Computed values

compound; space group; system; method; remark; result; experiment
CuNi3O6; P-1; double counting: following, bands: r2scan, kelvin: 600, wavelength: 5000; r2SCAN+DMFT at 600 K with no U on the anions; -; "energy gap of the paramagnetic phase in the DMFT optical-response calculation 0.0 eV; R(5000 nm) from DMFT 58 %; α(5000 nm) from DMFT 8.5 per μm; DMFT optical conductivity integrated up to 0.5 eV, normalized to the band-structure value 39 %; flat-surface solar absorptivity calculated by DMFT 61.7 %; DMFT luminous transmittance of a 10 nm thick metallic film 37 %"; -
Ti4CN3; I4/mmm; double counting: following, bands: r2scan, kelvin: 600, wavelength: 633; r2SCAN+DMFT at 600 K with no U on the anions; -; "energy gap of the paramagnetic phase in the DMFT optical-response calculation 0.0 eV; R(633 nm) from DMFT 50 %; α(633 nm) from DMFT 39.6 per μm; DMFT optical conductivity integrated up to 0.5 eV, normalized to the band-structure value 94 %; α_sol (flat metal surface, DMFT) 39 %; DMFT luminous transmittance of a 10 nm thick film 64.6 %"; -
TaV2N3; C2/m; double counting: following, bands: r2scan, kelvin: 600, wavelength: 633; r2SCAN+DMFT at 600 K with no U on the anions; as a metal, which may be false; "energy gap of the paramagnetic phase in the DMFT optical-response calculation 0.0 eV; R(633 nm) from DMFT 55 %; α(633 nm) from DMFT 63.5 per μm; DMFT optical conductivity integrated up to 0.5 eV, normalized to the band-structure value 56 %; α_sol (flat metal surface, DMFT) 41 %; DMFT luminous transmittance of a 10 nm thick film 31.6 %"; -
Ti2AlN MAX phase; -; double counting: following, bands: r2scan, kelvin: 600, wavelength: 5000; r2SCAN+DMFT at 600 K with no U on the anions; -; "energy gap of the paramagnetic phase in the DMFT optical-response calculation 0.0 eV; R(5000 nm) from DMFT 92 %; α(5000 nm) from DMFT 35.8 per μm; DMFT optical conductivity integrated up to 0.5 eV, normalized to the band-structure value 96 %; flat-surface solar absorptivity calculated by DMFT 46.9 %; DMFT luminous transmittance of a 10 nm thick metallic film 23 %"; Ti2AlN (MAX phase, P63/mmc): band gap 0 eV (a metal, no gap)